formula  space group  theory  calculated energy band gap [eV]
hexagonal RhB  P63/mmc  HSE06  0.00